Calculated properties

FeSnF4 in Cmmm (on the lattice of FeCoF4) was studied in PBE, where its mean nearest-neighbour (NN) spacing equals 1.955 Å and its Sn-site bond length averaged over the 6 nearest neighbours equals 2.204 Å.

rhombohedral RbLiNb2O6 (rubidium lithium niobium oxide) in R3 (in the unit cell of KLiNb2O6) was studied in PBE, where its mean nearest-neighbour (NN) spacing equals 1.989 Å and its Rb-site bond length averaged over the 6 nearest neighbours equals 2.817 Å.

Within PBE, tetragonal HfNbO4 (hafnium niobium oxide) in P-4m2 (ε_biax = +2% in the (001) plane, all other strains zero) is found to have a mean nearest-neighbour (NN) spacing of 2.069 Å, a minimum first-shell coordination distance d_min of O of 2.061 Å and a longest center-to-vertex distance in the O coordination polyhedron of 2.078 Å.

orthorhombic intermetallic Mn2Fe5Pt in Amm2 (in the unit cell of Mn2Fe5Ni) was studied in PBEsol, where its mean nearest-neighbour (NN) spacing equals 2.372 Å and its Pt-site bond length averaged over the 14 nearest neighbours equals 2.580 Å.

MnVN2 in R-3m (-3% uniaxial strain along [11-20], other dimensions held) was studied in PBE, where its mean nearest-neighbour (NN) spacing equals 2.023 Å, its minimum first-shell coordination distance d_min of V equals 2.041 Å and its longest center-to-vertex distance in the V coordination polyhedron equals 2.068 Å.

Within PBE, a sheet of WMoO6 (+3% biaxial strain in its plane) is found to have a mean nearest-neighbour (NN) spacing of 1.780 Å, a thickness t measured between outermost atomic centres of 6.188 Å and a minimum first-shell coordination distance d_min of O of 1.672 Å.

Within PBE, orthorhombic PbGe9 (lead germanide) in Imm2 (uniaxially strained by -4.5% along [100], zero transverse strain) is found to have a mean nearest-neighbour (NN) spacing of 2.489 Å, a minimum first-shell coordination distance d_min of Pb of 2.674 Å and a longest center-to-vertex distance in the Pb coordination polyhedron of 2.712 Å.

NaNO2 in Imm2 (+1.5% shear strain between [001] and [100]) was studied in PBEsol, where its mean nearest-neighbour (NN) spacing equals 1.566 Å, its minimum first-shell coordination distance d_min of O equals 1.267 Å and its longest center-to-vertex distance in the O coordination polyhedron equals 1.267 Å.